First-principles data

## Ir(acac)(CO)2 adsorbed on Ir(111) precovered with 5.0 O per nm², 1.61 nm² cell, acac: acetylacetonate
rev-vdW-DF2 results
shortest Ir(adsorbate)–Ir(surface) bond length: 2.58 Å
shortest adsorbate-to-substrate C–Ir bond distance: 1.97 Å
longest C–C bond in the adsorbed species: 1.50 Å
length of the Ir–O bond in the adsorbed state: 2.03 Å
largest C-O bond length inside the adsorbate: 1.30 Å
largest Ir-C bond length inside the adsorbate: 2.06 Å